r2SCAN+rVV10 gives hydroxylated monoclinic HfO2(-111) at 2.3 terminal and 2.3 bridging OH per 100 Å², after adsorbing 6.1 HF per 100 Å² (surface area of 1.31 nm² per cell) (remark: a rebuilt layer, which a real surface needn't reach; from a provisional projection) an ICOHP_avg,before of retained Hf–O back bonds for surface Hf that ends up bonded to 1 added F of -4.40 eV and a post-modification mean ICOHP of surviving back bonds to O at surface Hf bonded to 1 added F of -4.52 eV.